| Formula | Symmetry | Theory | Result | experimental value |
|---|---|---|---|---|
| BaV6O11 | P63/mmc | optB86b-vdW | m_spin(V) 1.16 μB | - |
| A15 V3Sn | Pm-3n | B3LYP | m_spin(V) 1.93 μB | - |
| VAu2 | Cmcm | DFT (LDA) | m_spin(V) 0.73 μB | - |
| V | Im-3m | optB86b-vdW | m_spin(V) 0.00 μB | - |
| VCo3 | P63/mmc | vdW-DF-cx | m_spin(V) 0.00 μB; m_spin(Co) 0.00 μB | - |
| corundum-type V2O3 | - | MS2 | m_spin(V) 1.40 μB | ordered moment = 1.2 μB (for V) |
| calcite-type VBO3 | R-3c | PBE+U | m_spin(V) 1.61 μB | - |
| V6O13 | C2/m | r2SCAN+U | m_spin(V) 0.80 μB; m_spin(O) 0.18 μB | - |
| cubic Laves phase HfV2 | - | r2SCAN0 | m_spin(V) 1.96 μB | - |
| KV4O10 | Cmcm | optB86b-vdW | m_spin(V) 0.19 μB | - |
| L21 Ru2VGe | - | DFT (LDA) | m_spin(V) 0.74 μB | - |
| LaVI5O16 | P21/c | SCAN | m_spin(V) 0.71 μB | - |
| lacunar spinel AlV4S8 | F-43m | BLYP | m_spin(V) 1.09 μB | - |
| A15 V3Si | - | vdW-DF-cx | m_spin(V) 0.00 μB | - |
| CdI2-type VCl2 | P-3m1 | vdW-DF-cx | m_spin(V) 2.24 μB | - |
| V2CAs | P63/mmc | vdW-DF-cx | m_spin(V) 0.00 μB | - |